{"compound": "La2IrAuSi2", "space_group": "Imm2", "system": "-1.5% uniaxial strain along [100]", "method": "PBEsol", "lattice constant a [Å]": 4.164, "lattice constant b [Å]": 4.281, "lattice constant c [Å]": 14.67, "density [g/cm³]": 9.185, "mean distance to the nearest neighbour [Å]": 2.658, "shortest distance from Au to its first shell of neighbours [Å]": 2.493}